Calculated properties

1. Al<sub>2</sub>Cu<sub>2</sub>Ni<sub>2</sub>TiHf (P-4m2): r2SCAN meta-GGA ρλ along the worst axis 16.5 ×10⁻¹⁶ Ω m²